Compound; Symmetry; Functional; Remark; Result
CuP15; P-1, no. 2; r²SCAN+rVV10; -; "elastic modulus c11 59.0 GPa; elastic modulus c12 33.3 GPa; elastic modulus c13 7.0 GPa; elastic modulus c22 147 GPa; elastic modulus c23 16.6 GPa; elastic modulus c33 42.1 GPa"
sodium tetrafluoroferrate; P2_1/c, no. 14; r²SCAN+U; elastically unstable; elastic modulus c46 -2.7 GPa